Computed values

1. AlMo₂Ni₃ (space group P4/mmm): r²SCAN bulk modulus 228 GPa
2. NbMnNiAl (space group F-43m): r²SCAN bulk modulus 203 GPa
3. AlTaNb (space group P6₃/mmc): PET-OMAD-S (machine-learned potential) bulk modulus 165 GPa
4. WMo₂N (space group P6₃/mmc): SevenNet-0 (machine-learned potential) bulk modulus 270 GPa
5. MgZrPd2 (space group Fm-3m): EAM (force field) bulk modulus 134 GPa
6. CoTaGe₂ (space group P4/nmm), lattice fixed to that of HfCoGe₂: r²SCAN bulk modulus 129 GPa
7. PbBi₂SrO₆ (space group R3): SevenNet-0 (machine-learned potential) bulk modulus 66 GPa
8. NiPd₂Co₃ (space group Imma): EAM (force field) (remark: doubtful: it relaxed to a cell whose proportions differ from the given one's by over 8%) bulk modulus 172 GPa